DFT results

cubic WN (tungsten mononitride) [Pm-3m], Ta(i) defect by r2SCAN → net Bader charge of tantalum 1.97 e, magnetic moment on the Ta atom 0 μ_B, defect relaxation volume 9.3 Å3, closest Ta-N contact 2.14 angstrom
bare θ-TaN(0001), ending in Ta, surface Ta atom (bonded to H and 3 N, and to 2 C and S of the adsorbate; 0.1 Å above the adsorbate-free surface's top heavy atom) beside reacted EtSH (split into C2H5 (on Ta), S (on Ta) and H (on Ta)), coverage 1.12 per nm² by r2SCAN on r2SCAN+rVV10 geometries (remark: the surface is metastable, as it has a lower form; other products may be lower) → ground-state partial charge on Ta from Bader analysis 1.14 e, q_Bader(Ta) with the core hole (hole charge included) 0.62 e
cubic Mo3Si (trimolybdenum silicide) [Pm-3n], vacancy-mediated migration of Ta, on Mo's site, paired with a vacancy of Mo by r2SCAN → q_Bader(Ta) at the transition state 0.79 e, μ(Ta) at the transition state 0 μ_B, transition-state relaxation volume 0.2 Å3, shortest Ta–Mo separation in the transition-state geometry 2.47 angstrom, shortest Ta–Si separation in the transition-state geometry 2.65 angstrom
bare Ta(110), surface Ta atom (bonded to 10 Ta, and to N of the adsorbate; 0.1 Å above the adsorbate-free surface's top heavy atom) beside intact adsorbed pyridine, coverage 0.81 per nm² by r2SCAN on r2SCAN+rVV10 geometries → ground-state partial charge on Ta from Bader analysis 0.48 e, q_Bader(Ta) with the core hole (hole charge included) -0.26 e
hexagonal NbSi2 (niobium disilicide) [P6222], Ta(Nb) defect by r2SCAN → net Bader charge of tantalum 0.94 e, magnetic moment on the Ta atom 0 μ_B, defect relaxation volume -0.5 Å3, closest Ta-Si contact 2.61 angstrom, closest Ta-Nb contact 3.24 angstrom
clean TiN(100), Ta atom (in Cl4Ta; bonded to 4 Cl, and to N of the surface) of the adsorbed product of the step TaCl5 → TaCl4* + Cl*, coverage 0.86 per nm² by r2SCAN on r2SCAN+rVV10 geometries (remark: the product may have lower forms) → ground-state partial charge on Ta from Bader analysis 1.93 e, q_Bader(Ta) with the core hole (hole charge included) 1.43 e, adsorbate's uptake of Bader electrons in response to core ionisation (overstates the charge transfer) 1.32
amorphous HfO2 between TaN(001) electrodes with 4.8 more O per nm², Ta atom (bonded to 1 H at 1.78 Å, 2 O at 2.03 to 2.10 Å and 5 N at 2.25 to 2.44 Å; bonded to the added H; 0.5 Å outside the electrode's outer plane) at interstitial H (1.8 Å into the amorphous HfO2 from the electrode's outer plane) in a stack by r2SCAN (remark: one small model of the interface; the stack has a lower, rebuilt form) → Bader partial charge q of tantalum (ground state) 2.49 e
an extra Ta atom in amorphous In2O3, charge +5, mean over cells by r2SCAN (remark: a learned potential made the glass) → Q_Bader(Ta) at the initial minimum of the migration path 3.01 e, N↑ − N↓ in the initial state of migration 0.0 μ_B, first-neighbor distance of Ta at the starting point of the migration path 1.86 angstrom, host strain energy at the start of the migration path 9.52 eV
Ta interstitial in hydrogenated amorphous silicon nitride (a-SiN:H, 20 at.% H), charge +3, mean over cells' lowest sites by r2SCAN (remark: the glass is a bond-switching model) → QB(Ta) 2.29 e, total spin magnetic moment 0.5 μ_B
NiSi(010) (clean surface, Pnma indexing, b = shortest axis), Ta atom (bonded to 5 N) of intact adsorbed Ta(NMe2)5, coverage 0.44 per nm² by r2SCAN on r2SCAN+rVV10 geometries (remark: the thin slab distorts; the surface is metastable, as it has a lower form; at best metastable, as a reacted form is lower) → ground-state partial charge on Ta from Bader analysis 2.50 e, q_Bader(Ta) with the core hole (hole charge included) 2.06 e, adsorbate's uptake of Bader electrons in response to core ionisation (overstates the charge transfer) 1.01